1. La2Au2GeIn (P3m1), +1% uniaxial strain along [1-100]: PET-OMat-S (machine-learned potential) E_strain 0.305 meV/atom, stress along the uniaxial loading direction (positive for tension) 0.415 GPa
2. HfZrO4 (P-4m2), -0.8% uniaxial strain along [110]: LDA E_strain 1.105 meV/atom, stress along the uniaxial loading direction (positive for tension) -3.816 GPa
3. Si7C (P3m1), +1.6% uniaxial strain along [11-20]: PET-MAD-S 1.6 (machine-learned potential) E_strain 2.059 meV/atom, stress along the uniaxial loading direction (positive for tension) 2.330 GPa
4. SnSi4Ge5 (I-4m2), +0.5% uniaxial strain along [110]: PET-MAD-S 1.6 (machine-learned potential) E_strain 0.159 meV/atom, stress along the uniaxial loading direction (positive for tension) 0.429 GPa
5. BiTaNa2O6 (#123), ε_[100] = +1%, uniaxial: PBEsol E_strain 1.461 meV/atom, stress along the uniaxial loading direction (positive for tension) 3.130 GPa
6. ordered In0.5Ga0.5N (#160), ε_[0001] = +0.5%, uniaxial: PET-OMat-S (machine-learned potential) E_strain 0.263 meV/atom, stress along the uniaxial loading direction (positive for tension) 1.264 GPa
7. Co4Mn3 (#166), under biaxial strain of -3% in the (0001) plane, other dimensions fixed: MEAM (force field) E_strain 28.76 meV/atom, mean biaxial stress (tension positive) -14.54 GPa
8. monoclinic InSe (C2/m), +3.6% biaxial strain in the (001) plane: PET-MAD-S 1.6+D3(BJ) (machine-learned potential) E_strain 13.14 meV/atom, mean biaxial stress (tension positive) 2.260 GPa
9. NbLaBa2O6 (#12), biaxially strained by -1% in the (001) plane: PET-OMAD-S (machine-learned potential) E_strain 1.219 meV/atom, mean biaxial stress (tension positive) -1.231 GPa
10. InGa3O6 (Cm), -1% biaxial strain in the (010) plane: PET-OMat-S (machine-learned potential) E_strain 2.139 meV/atom, mean biaxial stress (tension positive) -2.874 GPa
11. WMoSe4 (P-3m1), -1.5% uniaxial strain along [11-20], other dimensions held: MACE-MPA-0+D3(BJ) (machine-learned potential) E_strain 2.854 meV/atom, stress along the uniaxial loading direction (positive for tension) -3.061 GPa
12. Sc2GeSiO7 (Cm), -0.8% biaxial strain in the (001) plane: r²SCAN+rVV10 E_strain 0.945 meV/atom, mean biaxial stress (tension positive) -1.591 GPa